DFT results

- KU2(PO4)3 (R-3c): r2SCAN+U principal EFG component V_zz at the K site -2.25 ×10²¹ V/m², K-site field-gradient asymmetry parameter 0.12, unsigned quadrupole coupling constant (QCC) of K 3.28 MHz, highest pure quadrupole resonance frequency of potassium 1.65 MHz, principal EFG component V_zz at the P site -0.35 ×10²¹ V/m², P-site field-gradient asymmetry parameter 0.88
- Sr2Pt3Zn4In (P-4m2): r²SCAN 5p orbital population per In atom (occupied states) 2.8, E_F-referenced center of mass of the occupied In 5p partial DOS -2.98 eV
- Ag2CuBrCl2 (Cmc21): r2SCAN+rVV10 E_form -0.54 eV per atom
- Ni3Zn2B (C2/m): r²SCAN product of resistivity and electron mean free path along the least favourable axis 15.7 ×10⁻¹⁶ Ω m²
- La2Zn7Sn (P-4m2): r²SCAN 5s orbital population per Sn atom (occupied states) 1.6, E_F-referenced center of mass of the occupied Sn 5s partial DOS -7.74 eV, 5p orbital population per Sn atom (occupied states) 3.6, E_F-referenced center of mass of the occupied Sn 5p partial DOS -2.99 eV
- Sc2W3O12 (Pbcn): r²SCAN E_hull 0.0 meV atom⁻¹, atomisation energy per atom 6.68 eV per atom, crystallographic density D_x 4.43 g cm⁻³, formation enthalpy with spin-orbit coupling -2.786 eV per atom; vs experiment: density = 4440 kg/m³, formation enthalpy = -4657 kJ/mol
- Sr2PdPt3Zn4 (P-4m2): r²SCAN unsigned quadrupole coupling constant (QCC) of Pd 151 MHz, highest pure quadrupole resonance frequency of palladium 45.3 MHz
- Sm(OH)2Br (P21/m): r2SCAN+rVV10 first-neighbor distance r(O–H) 0.97 angstrom, first-neighbor distance r(Sm–O) 2.38 angstrom, first-neighbor distance r(H–Br) 2.59 angstrom
- Hf3FeRh2 (P4/mmm): r²SCAN local magnetic moment on Fe 1.67 μ_B, local magnetic moment on Rh 0.14 μ_B
- Ag4SiO4 (P42/n): r²SCAN incompressibility 72 GPa
- Sc5Pd2As (I4/mcm): r²SCAN 4p orbital population per As atom (occupied states) 4.1, E_F-referenced center of mass of the occupied As 4p partial DOS -3.55 eV
- Nb4GaC2N (P-6m2): r²SCAN modulus of elasticity in shear 130 GPa, Young's modulus of elasticity 327 GPa, negative ratio of transverse to axial strain 0.25, crystallographic density D_x 7.71 g cm⁻³, bulk modulus (K) 221 GPa, universal anisotropy 0.11